Simulation summary

## Sr2HfZrO6 (Pmna), neutral antisite zirconium on the hafnium sublattice (Zr_Hf), 40-atom cell
PBEsol results
mean outward shift of the defect site's first shell of neighbours: 0.010 Å
largest shift of a host atom: 0.015 Å

## Hf4TiCN4 (Cm), neutral antisite carbon on the nitrogen sublattice (C_N) (site 4 of 4), 30-atom cell
PBE results
mean outward shift of the defect site's first shell of neighbours: -0.023 Å
largest shift of a host atom: 0.032 Å

## ordered WGe0.8Si1.2 (P1), neutral germanium-site vacancy (V_Ge) (site 1 of 4), 30-atom cell
PBEsol results
mean outward shift of the defect site's first shell of neighbours: -0.054 Å
largest shift of a host atom: 0.206 Å

## YIn3N4 (Pm-3m), neutral yttrium-site vacancy (V_Y), 32-atom cell
r2SCAN results
mean outward shift of the defect site's first shell of neighbours: 0.063 Å
largest shift of a host atom: 0.067 Å

## SnSSe (Imma), neutral antisite selenium on the sulfur sublattice (Se_S), 24-atom cell
r2SCAN results
mean outward shift of the defect site's first shell of neighbours: 0.020 Å
largest shift of a host atom: 0.028 Å

## ZnAl6SiN8 (Pm), neutral N vacancy (site 5 of 6), 32-atom cell
PBE results
mean outward shift of the defect site's first shell of neighbours: -0.002 Å
largest shift of a host atom: 0.105 Å

## HfPtSi (Pnma), neutral Pt-on-Si antisite, 24-atom cell
PBEsol results
mean outward shift of the defect site's first shell of neighbours: 0.041 Å
largest shift of a host atom: 0.181 Å

## La3YO6 (P3m1), neutral oxygen-site vacancy (V_O) (site 4 of 6), 30-atom cell
PBE results
mean outward shift of the defect site's first shell of neighbours: 0.017 Å
largest shift of a host atom: 0.106 Å

## LiPt6Zn (P4/mmm), neutral platinum-site vacancy (V_Pt) (next to 2 Li, 8 Pt and 2 Zn), 32-atom cell
PBEsol results
mean outward shift of the defect site's first shell of neighbours: -0.041 Å
largest shift of a host atom: 0.090 Å

## Sb6SeTe8 (P1), neutral tellurium-site vacancy (V_Te) (site 5 of 8), 30-atom cell
PBE+D3(BJ) results
mean outward shift of the defect site's first shell of neighbours: -0.173 Å
largest shift of a host atom: 0.377 Å

## Sc3GaAlN5 (Cm), neutral scandium-site vacancy (V_Sc) (site 3 of 3), 30-atom cell
r2SCAN results
mean outward shift of the defect site's first shell of neighbours: 0.101 Å
largest shift of a host atom: 0.199 Å

## InGaO3 (R3c), neutral indium-site vacancy (V_In), 40-atom cell
PBEsol results
mean outward shift of the defect site's first shell of neighbours: 0.140 Å
largest shift of a host atom: 0.262 Å

## TaCuAl (Amm2), neutral Cu-on-Al antisite (next to 4 Al, 2 Cu and 6 Ta), 36-atom cell
r2SCAN results
mean outward shift of the defect site's first shell of neighbours: -0.019 Å
largest shift of a host atom: 0.122 Å

## CaFeOS (P63mc), neutral calcium-site vacancy (V_Ca), 32-atom cell
PBEsol results
remark: not the ground state
mean outward shift of the defect site's first shell of neighbours: 0.227 Å
largest shift of a host atom: 0.228 Å

## Ba3GeO5 (I4/mcm), neutral oxygen-site vacancy (V_O) (next to 1 Ge), 36-atom cell
LDA results
mean outward shift of the defect site's first shell of neighbours: -0.257 Å
largest shift of a host atom: 0.264 Å

## ordered GeS0.5Te0.5 (Cm), neutral antisite sulfur on the germanium sublattice (S_Ge) (next to 2 S and 1 Te), 36-atom cell
PBE results
mean outward shift of the defect site's first shell of neighbours: 0.333 Å
largest shift of a host atom: 0.569 Å

## In2AlN3 (Cm), neutral nitrogen-site vacancy (V_N) (site 4 of 6), 24-atom cell
r2SCAN results
mean outward shift of the defect site's first shell of neighbours: -0.115 Å
largest shift of a host atom: 0.164 Å

## ordered In0.5Al0.5As (P1), neutral indium-site vacancy (V_In) (site 2 of 3), 24-atom cell
r2SCAN results
mean outward shift of the defect site's first shell of neighbours: -0.248 Å
largest shift of a host atom: 0.312 Å

## epsilon-gallium(II) selenide, neutral gallium-site vacancy (V_Ga) (site 1 of 2), 32-atom cell
PBE+D3(BJ) results
mean outward shift of the defect site's first shell of neighbours: -0.599 Å
largest shift of a host atom: 1.186 Å

## InAl2P3 (P3m1), neutral antisite aluminum on the phosphorus sublattice (Al_P) (next to 1 Al and 3 In), 24-atom cell
PBE results
mean outward shift of the defect site's first shell of neighbours: 0.104 Å
largest shift of a host atom: 0.282 Å

## Hf2Sn2S3Se5 (Pm), neutral Se vacancy (site 4 of 5), 24-atom cell
r²SCAN+D3(BJ) results
mean outward shift of the defect site's first shell of neighbours: 0.104 Å
largest shift of a host atom: 0.407 Å

## In2GaAl2P5 (Cm), neutral phosphorus-site vacancy (V_P) (next to 2 Al and 2 Ga), 30-atom cell
PBE results
mean outward shift of the defect site's first shell of neighbours: -0.113 Å
largest shift of a host atom: 0.402 Å

## ordered SnS0.25Se1.75 (Pm), neutral antisite sulfur on the selenium sublattice (S_Se) (site 2 of 7), 24-atom cell
r²SCAN+D3(BJ) results
mean outward shift of the defect site's first shell of neighbours: -0.022 Å
largest shift of a host atom: 0.027 Å

## PbGeO4 (Pmn21), neutral antisite germanium on the lead sublattice (Ge_Pb), 24-atom cell
LDA results
mean outward shift of the defect site's first shell of neighbours: -0.194 Å
largest shift of a host atom: 0.348 Å